[r²SCAN+rVV10] NH₂/NH-terminated β-Si₃N₄(0001) (6.0 NH₂ nm⁻², 6.0 NH nm⁻²), band of the Mo-N stretch of N bonded to Mo and Si (mixed with the Si-N stretch of N bonded to Mo and Si; twist of NH2 bonded to two Si; one mode per cell) at the reacting site before the step N-MoF5* + N2H4 → N-MoF4(NHNH2)* + HF (earlier: MoF6 binds at N-H and loses F as HF; one surface proton had also moved), 1.5 nm² per periodic cell (remark: not checked against measurements): out-of-plane IR intensity per cell = 210 km/mol
[PBEsol] hydroxylated α-cristobalite SiO₂(101) (single silanols, 4.9 OH/nm²), band of the rock of CH3 bonded to N (mixed with the antisymmetric N-C stretch of CH3 bonded to N; the 2nd highest in wavenumber of 3 such; 8 modes per cell) at the reacting site after the step Zn-O-H* + Hf(NMe2)4 → Zn-O-Hf(NMe2)3* + HNMe2 (earlier: ZnMe2 binds at O-H and loses Me as CH4, then H2O replaces the grafted group's Me with OH, releasing CH4), 1.6 nm² per periodic cell (remark: not checked against measurements; the product may have lower forms; rough, from few k-points): in-plane infrared intensity Ix + Iy per cell = 17 km/mol
[PBEsol] NH₂/H-terminated Si(100)-(2×1) (one of each per dimer, all NH₂ on the same side of the dimer row), band of the Si-N stretch of NH bonded to Mo and Si (mixed with the Mo-N stretch of NH bonded to Mo and Si; the higher in wavenumber of 2 such; one mode per cell) at the reacting site after the step N-H* + MoO2Cl2 → N-MoO2Cl* + HCl, 1.2 nm² per periodic cell (remark: not checked against measurements; the product may have lower forms): out-of-plane IR intensity per cell = 78 km/mol
[r²SCAN+rVV10] amorphous InGaZnO₄ surface model (OH coverage = 6.9 nm⁻²), band of the Al-O stretch of OH bonded to Al and In (one mode per cell) at the reacting site before the step O-AlCl2* + H2O → O-AlCl(OH)* + HCl (earlier: AlCl3 monomer binds at O-H and loses Cl as HCl), 1.2 nm² per periodic cell (remark: not checked against measurements; one small patch, and a learned potential made the glass): out-of-plane IR intensity per cell = 44 km/mol
[r²SCAN+rVV10] surface-hydroxylated α-Al₂O₃(0001) with bridge-bonded OH at an areal density of 15.3 nm⁻², band of the torsion of OH bonded to Mo (mixed with the bend of OH bonded to two Al; antisymmetric Al-O stretch of OH bonded to two Al; one mode per cell) at the reacting site after the step O-MoF5* + H2O → O-MoF4(OH)* + HF (earlier: MoF6 binds at O-H and loses F as HF), 1.4 nm² per periodic cell (remark: not checked against measurements; the product may have lower forms; less sure, as it couples to atoms that were held): out-of-plane IR intensity per cell = 4.3 km/mol